* PbTiO3/NaSbO3 on LaAl0.5Ga0.5O3(001): a dielectric-dependent hybrid + spin-orbit coupling (remark: this method failed a lab check: barrier for electrons) electron barrier from the first layer into the second -0.781 eV
* junction between GaAs₀.₃₁₂₅Sb₀.₆₈₇₅ and In₀.₃₁₂₅Al₀.₆₈₇₅As, strained to In₀.₃₅Ga₀.₆₅As (001): HSE06 + spin-orbit coupling electron barrier from the first layer into the second 0.135 eV, hole barrier from the first layer into the second 1.04 eV, calculated first layer's gap 0.702 eV, calculated second layer's gap 1.87 eV
* Zn0.1875Mg0.8125Te/Zn0.1875Mg0.8125Se0.25Te0.75 on Zn0.1875Mg0.8125Se0.25Te0.75(001): HSE06 + spin-orbit coupling electron barrier from the first layer into the second -0.266 eV, hole barrier from the first layer into the second 0.127 eV, calculated first layer's gap 2.75 eV, calculated second layer's gap 2.61 eV
* junction between GaAs₀.₀₆₂₅Sb₀.₉₃₇₅ and In₀.₁₂₅Al₀.₈₇₅As₀.₅Sb₀.₅, strained to InP (001): HSE06 + spin-orbit coupling electron barrier from the first layer into the second 0.0419 eV, hole barrier from the first layer into the second 0.781 eV, calculated first layer's gap 0.688 eV, calculated second layer's gap 1.51 eV
* LaGaO3/NaSbO3 on NdGaO3(001): a dielectric-dependent hybrid + spin-orbit coupling (remark: this method failed a lab check: barrier for electrons) electron barrier from the first layer into the second -3.03 eV
* In0.625Ga0.375As/In0.5Al0.375Ga0.125As on InP(001): HSE06 + spin-orbit coupling electron barrier from the first layer into the second 0.435 eV, hole barrier from the first layer into the second 0.224 eV, calculated first layer's gap 0.536 eV, calculated second layer's gap 1.19 eV
* junction between Al₀.₁₂₅Ga₀.₈₇₅As and GaAs₀.₇₅Sb₀.₂₅, strained to GaAs (001): HSE06 + spin-orbit coupling electron barrier from the first layer into the second -0.0407 eV, hole barrier from the first layer into the second -0.457 eV, calculated first layer's gap 1.44 eV, calculated second layer's gap 0.941 eV
* junction between In₀.₅₆₂₅Ga₀.₄₃₇₅As and In₀.₂₅Ga₀.₇₅As, strained to In₀.₂₅Ga₀.₇₅As (001): HSE06 + spin-orbit coupling electron barrier from the first layer into the second 0.129 eV, hole barrier from the first layer into the second 0.105 eV, calculated first layer's gap 0.648 eV, calculated second layer's gap 0.883 eV
* junction between Al₀.₅₆₂₅Ga₀.₄₃₇₅As₀.₄₃₇₅Sb₀.₅₆₂₅ and In₀.₁₂₅Al₀.₆₂₅Ga₀.₂₅As₀.₅Sb₀.₅, strained to InP (001): HSE06 + spin-orbit coupling electron barrier from the first layer into the second -0.0209 eV, hole barrier from the first layer into the second 0.0959 eV, calculated first layer's gap 1.45 eV, calculated second layer's gap 1.52 eV
* junction between InAs and AlAs, strained to In₀.₉₆₂Ga₀.₀₃₈P (001): HSE06 + spin-orbit coupling electron barrier from the first layer into the second 0.791 eV, hole barrier from the first layer into the second 0.557 eV, calculated first layer's gap 0.317 eV, calculated second layer's gap 1.67 eV
* junction between KTaO₃ and CaHfO₃, strained to SrTiO₃ (001): a dielectric-dependent hybrid + spin-orbit coupling (remark: this method failed a lab check: barrier for electrons) electron barrier from the first layer into the second 2.82 eV
* junction between Al₀.₆₂₅Ga₀.₃₇₅N and Al₀.₁₂₅Ga₀.₈₇₅N, strained to GaN (0001): HSE06 + spin-orbit coupling electron barrier from the first layer into the second -0.596 eV, calculated first layer's gap 4.31 eV, calculated second layer's gap 3.47 eV
* Al0.625Ga0.375N/AlN on AlN(10−10): HSE06 + spin-orbit coupling electron barrier from the first layer into the second 0.550 eV, calculated first layer's gap 4.71 eV, calculated second layer's gap 5.64 eV
* junction between In₀.₁₈₇₅Ga₀.₈₁₂₅As₀.₂₅Sb₀.₇₅ and In₀.₁₈₇₅Al₀.₈₁₂₅As₀.₁₈₇₅Sb₀.₈₁₂₅, strained to GaSb (001): HSE06 + spin-orbit coupling electron barrier from the first layer into the second 0.801 eV, hole barrier from the first layer into the second 0.343 eV, calculated first layer's gap 0.313 eV, calculated second layer's gap 1.46 eV
* junction between InAs₀.₂₅P₀.₇₅ and Ge, strained to In₀.₃₁₅Ga₀.₆₈₅As (110): HSE06 + spin-orbit coupling (remark: this method failed a lab check: barrier for electrons) electron barrier from the first layer into the second -0.165 eV
* Si0.53125Ge0.46875/Si0.96875Ge0.03125 on Si(001): HSE06 + spin-orbit coupling electron barrier from the first layer into the second -0.157 eV, hole barrier from the first layer into the second 0.455 eV, calculated first layer's gap 0.799 eV, calculated second layer's gap 1.10 eV
* junction between In₀.₅Al₀.₀₆₂₅Ga₀.₄₃₇₅As and Al₀.₅₆₂₅Ga₀.₄₃₇₅As₀.₄₃₇₅Sb₀.₅₆₂₅, strained to InP (001): HSE06 + spin-orbit coupling electron barrier from the first layer into the second 0.972 eV, hole barrier from the first layer into the second -0.265 eV, calculated first layer's gap 0.742 eV, calculated second layer's gap 1.45 eV
* Al0.5Ga0.5As0.875Sb0.125/In0.4375Al0.5625P on GaAs(001): HSE06 + spin-orbit coupling electron barrier from the first layer into the second -0.262 eV, hole barrier from the first layer into the second 0.777 eV, calculated first layer's gap 1.66 eV, calculated second layer's gap 2.18 eV
* In0.1875Ga0.8125As0.1875Sb0.8125/In0.1875Al0.8125As on InP(001): HSE06 + spin-orbit coupling electron barrier from the first layer into the second 0.158 eV, hole barrier from the first layer into the second 1.16 eV, calculated first layer's gap 0.438 eV, calculated second layer's gap 1.75 eV
* junction between ZnTe and Hg₀.₁₈₇₅Cd₀.₅Mg₀.₃₁₂₅S₀.₅Se₀.₅, strained to InP (001): HSE06 + spin-orbit coupling electron barrier from the first layer into the second -1.45 eV, hole barrier from the first layer into the second 1.29 eV, calculated first layer's gap 2.02 eV, calculated second layer's gap 1.86 eV
* junction between In₀.₃₇₅Al₀.₆₂₅As and GaAs₀.₀₆₂₅Sb₀.₉₃₇₅, strained to InP (110): HSE06 + spin-orbit coupling electron barrier from the first layer into the second 0.0401 eV, hole barrier from the first layer into the second -1.17 eV, calculated first layer's gap 1.56 eV, calculated second layer's gap 0.428 eV
* junction between NaSbO₃ and BiGaO₃, strained to LSAT (001): a dielectric-dependent hybrid + spin-orbit coupling (remark: this method failed a lab check: barrier for electrons) electron barrier from the first layer into the second 1.49 eV
* junction between In₀.₉₃₇₅Al₀.₀₆₂₅As and In₀.₂₅Al₀.₇₅Sb, strained to In₀.₂₅Al₀.₇₅Sb (001): HSE06 + spin-orbit coupling electron barrier from the first layer into the second 1.46 eV, hole barrier from the first layer into the second -0.138 eV, calculated first layer's gap 0.100 eV, calculated second layer's gap 1.42 eV
* junction between In₀.₆₂₅Al₀.₃₇₅P and Zn₀.₇₅Cd₀.₂₅Se, strained to In₀.₂₅Ga₀.₇₅As (110): HSE06 + spin-orbit coupling (remark: this method failed a lab check: barrier for electrons) electron barrier from the first layer into the second -0.476 eV